DFT results

Calculations on amorphous Ru50Zr50 with one Ru atom replaced by Au (mean across local environments, one per site) with PBEsol on r2SCAN geometries (remark: not checked against measurements; a learned potential made the glass; sites were chosen for an easy hop of the host's atom) yield a binding energy to a neighboring Ru vacancy (positive = attractive) of 0.05 eV and a vacancy exchange barrier with a neighboring Ru vacancy of 0.85 eV.

With RPBE on r2SCAN geometries, we obtain for amorphous Ru37Ta37N26 with one Ru atom replaced by Zr (mean across local environments, one per site) (remark: not checked against measurements; a learned potential made the glass; only 1 site gave a value; sites were chosen for an easy hop of the host's atom) a binding energy to a neighboring Ru vacancy (positive = attractive) of -0.28 eV.

With r2SCAN, we obtain for amorphous Ru80P20 with one Ru atom replaced by K (mean across local environments, one per site) (remark: not checked against measurements; a learned potential made the glass; only 1 site gave a value; sites were chosen for an easy hop of the host's atom) a binding energy to a neighboring Ru vacancy (positive = attractive) of 1.11 eV.

Calculations on amorphous Ru37Ta37N26 with one Ru atom replaced by Nb (mean across local environments, one per site) with r2SCAN (remark: not checked against measurements; a learned potential made the glass; only 1 site gave a value; sites were chosen for an easy hop of the host's atom) yield a binding energy to a neighboring Ru vacancy (positive = attractive) of 0.00 eV.